Calculated properties

rVV10 gives a copper dopant on a magnesium site (site 2 of 2) in magnesium zinc oxide (Mg3Zn5O8) in Fmm2 (1/6 substitution) a total spin moment ms of the cell of 1 Bohr magnetons and a maximum site-projected spin moment of 0.589 Bohr magnetons.
SevenNet-l3i5 (machine-learned potential) gives manganese cobalt silicide (Mn2Co3Si) in Cmmm a heat of formation of -0.3 eV/atom.
r²SCAN predicts that the (001) surface of CoAsTe in P213 (11.8 Å film) has a calculated minimum direct band gap of 0.305 eV.
AM05 gives TiPd2 in C2/m an electronic DOS in a window of about ±0.4 eV centered on the Fermi energy of 0.647 states/eV per atom.
r²SCAN gives a neutral oxygen-site vacancy (site 6 of 8) in cadmium tin zinc oxide (CdSn6ZnO8) in Pm (32-atom simulation cell, with respect to the elemental phases) (remark: doubtful: it includes the strain energy of another functional's geometry) a formation enthalpy of 3.0 eV.
PBEsol gives the (100) surface of Fe2CoPt intermetallic in I-4m2 (7.2 Å thin film) a surface energy of 2.6 J/m^2.
PBEsol predicts that NbAgGe2 in P4/nmm has a calculated electronic band gap of 0.0 eV.
r²SCAN gives a neutral silicon-site vacancy (next to 8 Mo and 2 Si) in molybdenum nickel silicide (Mo9NiSi6) in C2 (32-atom supercell) an electronic DOS in a window of about ±0.4 eV centered on the Fermi energy of 0.576 states/eV per atom.
r²SCAN predicts that the (100) surface of CoPdSi in P4/nmm (10.5 Å film) has an avg. NN distance rNN of 2.294 Å, a z_max − z_min of the slab's atomic positions of 9.049 Å and a separation of the closest pair of atoms of 2.215 Å.
LDA gives SrAu2Al intermetallic in Cmcm an electronic DOS in a window of about ±0.4 eV centered on the Fermi energy of 0.448 states/eV per atom.
r2SCAN+rVV10 predicts that the (10-10) surface of tungsten cobalt germanide (WCoGe) in P-62m (5.2 Å thin film) has a vacuum work function of 4.5 eV.
r2SCAN+rVV10 gives calcium yttrium selenide (CaY2Se4) in Imma a heat of formation of -2.2 eV/atom.